orthorhombic LuLaTe6 in Amm2, 2D sheet, 1 layer thick by PBE+D3(BJ) (remark: doubtful) → DOS within ~0.2 eV of EF 0.248 states/eV per atom
trigonal Hf2CN in P-3m1, (10-10) slab, 8.2 Å thin film by DFT (PBEsol) → workfunction 3.4 eV
trigonal TeSe in P3_221, neutral interstitial Cu (Cu_i), selenium-rich, 24 atoms/cell by SevenNet-l3i5+D3(BJ) (machine-learned potential) → defect formation energy 0.1 eV
Ti3VCo8Sn4 in Pm-3m by DFT (PBEsol) → volume per atom 13 Å³ per atom
rhombohedral InAlO3 in R3c, neutral missing Al atom (v_Al), supercell size: 40 atoms by DFT (PBE) → mean outward relaxation of the nearest neighbours around the defect 0.196 Å, displacement d_max of the most displaced host atom 0.296 Å
monoclinic ordered GaSe0.625S0.375 in Cm, neutral S self-interstitial (S_i), supercell size: 32 atoms by PBE+D3(BJ) → calculated widest DOS gap near the Fermi level EF 0.894 eV, calculated HOMO-LUMO energy gap ΔEHL 0.894 eV
quartz (silica) in P3_221, (0001) slab, 9.1 Å thin film by MS2 → electron affinity 4.5 eV; vs observed: SiO2 (amorphous): electron affinity 0.9 eV (300 K, approximate)
B2 AlCo in Pm-3m by r2SCAN meta-GGA → volume per atom 11 Å³ per atom